We ran AM05 on Al substituting for Zn in Ba2ZnNAs (P21/m) (1 in 8) (remark: doubtful: it includes the strain energy of another functional's geometry) and found that its substitution energy E_sub is -0.35 eV.

When a neutral Al-on-Sc antisite in ScAu4Zn2Al (R-3m) (32-atom cell, from the pure elements) is calculated with AM05 (remark: doubtful: it includes the strain energy of another functional's geometry), the E_form is 1.56 eV.

We ran DFT-PBEsol on a (100) film of ZrRu2Si2 (about 8 Å thick (on the ordered crystal's own axes), with Pd for the outermost Ru) and found that its DOS within ~0.2 eV of E_F is 0.754 states/eV per atom, its electron spin polarization in an energy window around E_F is 3.86 % and its maximum atom-resolved spin moment is 0.161 μB.

When an ultrathin sheet of Pt3TeS4Se (No. 146) (2L) is calculated with r²SCAN+rVV10, the calculated VBM–CBM gap is 0.69 eV.

We ran HISS on S substituting for Se (next to 2 Cd and 2 Zn) in Cd2Hg2ZnSe5 (I-4m2) (20% S) and found that its calculated largest gap near E_F is 1.169 eV and its calculated highest occupied to lowest unoccupied eigenvalue gap is 1.169 eV.

When Li(Ag) in AgTi2 (No. 139) (on 1 of 9 sublattice sites) is calculated with DFT-r2SCAN, the substitution energy E_sub is 0.47 eV.

When a (100) slab of Nb4TaSi3 (No. 140) (d_slab = 10.0 Å) is calculated with DFT-HSE06, the DOS within ~0.2 eV of E_F is 0.560 states/eV per atom.

We ran DFT-r2SCAN on a (001) slab of Hf4ScN4 (No. 87) (d_slab = 6.7 Å) and found that its calculated VBM–CBM gap is 0.00 eV.

We ran DFT-r2SCAN on Zn6Cd6S9TeSe2 (No. 157) and found that its formation enthalpy is -0.81 eV atom⁻¹.

When the (100) surface of Pd2Au3Sn2 (C2/m) (9.2 Å film) is calculated with DFT-HSE06 (remark: doubtful: it includes the strain energy of another functional's geometry), the surface energy σ is 0.88 J m⁻².

We ran HISS on a (110) slab of LaCa3Ge2 (No. 26) (d_slab = 12.7 Å) and found that its calculated VBM–CBM gap is 0.00 eV.

We ran AM05 on Zr(Ta) in Fe4TaSc (No. 216) (on 1 of 4 sublattice sites) (remark: doubtful: it includes the strain energy of another functional's geometry) and found that its substitution energy E_sub is -0.38 eV.

We ran BEEF-vdW on a neutral N interstitial in cubic Laves phase LaAl2 (Fd-3m) (24-atom cell, Al-rich) (remark: doubtful) and found that its E_form is -0.71 eV.

When a (111) slab of MnCs2Br6 (No. 225) (d_slab = 12.2 Å) is calculated with HISS, the ionisation energy is 7.23 eV.

We ran DFT-PBEsol on V(Co)[0] in Ni5Pt6Co (No. 123) (calculated in a cell of 48 atoms) and found that its mean radial displacement of the defect's first coordination shell (positive outward) is -0.018 Å and its largest displacement of a host atom is 0.038 Å.

When S(i)[0] in NiScLaS3 (No. 11) (calculated in a cell of 24 atoms) is calculated with DFT-HSE06, the calculated highest occupied to lowest unoccupied eigenvalue gap is 0.106 eV.